| crystal | symmetry | case | method | remark | result |
|---|---|---|---|---|---|
| SnPo | F-43m | (110) surface, 12.7 Å film | HSE06 | doubtful: it includes the strain energy of another functional's geometry | γ_surf 0.0 J/m² |
| Ag₄CdGe₂S₇ | No. 9 | Ag-site Ca (site 4 of 4), 1/8 substitution | PBEsol | - | substitutional energy -2.7 eV |
| Y4TeS3 | Cmmm | - | BEEF-vdW | - | V/N 23 Å³/atom |
| (010) PtCu₂Al surface | No. 12 | film thickness 5.5 Å | r²SCAN | - | nearest-neighbor distance averaged over all atoms 2.458 angstrom; film thickness (nucleus to nucleus) 4.184 angstrom; shortest nearest-neighbor distance 2.413 angstrom |
| GaSI | No. 31 | neutral I-site vacancy, 36-atom supercell, elemental reference states | r2SCAN+D3(BJ) | - | ΔEf 2.2 eV |
| (010) Li₂NiO₃ surface | No. 12 | film thickness 8.4 Å | r²SCAN | doubtful | E_vac − E_CBM 5.7 eV |
| (112̄0) ZnMoN₂ surface | No. 194 | film thickness 7.2 Å | r2SCAN+rVV10 | - | valence band maximum below the vacuum level 4.1 eV |
| (001) MgRhIn₂ surface | No. 63 | film thickness 8.4 Å | HSE06 | - | calculated bandgap energy 0.0 eV |
| LaIr2Al2 | P4/nmm | - | PBEsol | - | elastic stiffness c33 203.7 GPa; elastic stiffness c44 37.13 GPa; VRH Poisson's ratio 0.362; polycrystalline longitudinal elastic wave velocity vl 4.371 km/s; transverse elastic wave velocity in the polycrystal 2.034 km/s; Debye temperature from elastic constants 257.7 K |
| Ta₆W₅Al | No. 12 | W-site Cr (site 3 of 3), 1/10 substitution | PET-OMat-S (machine-learned potential) | - | substitutional energy 0.4 eV |
| (112̄0) Hf₃NbC₂Si₂ surface | No. 156 | film thickness 4.8 Å | r²SCAN | - | electronic DOS in a window of about ±0.2 eV centered on the Fermi energy 0.636 states/eV per atom |
| Bi₂CN₁₇ | No. 1 | distant pair | DD-r2SCANH | - | calculated occupied-unoccupied gap 2.107 eV; net spin magnetization integrated over the cell 2 Bohr magnetons; largest local magnetic moment (spin contribution) 0.268 Bohr magnetons |